Within RPBE, I4 S3 Sb4 Se1 in Pm is found to have an electron effective mass m* of 0.42 mₑ. Within PBE, a (100) slab of Fe1 Ni1 in P4/nmm (3.7 Å thick film) is found to have a net magnetic moment μ of 1.83 Bohr magnetons per atom. Within PBEsol, a neutral B interstitial in Ti2CuAl in P4/mmm (32-atom cell) is found to have a largest displacement of a host atom of 0.166 angstrom. Within PBEsol, a (10-10) slab of Ga1 N3 Sc2 in P-3m1 (5.4 Å thick film) is found to have a CBM depth below vacuum of 3.28 eV.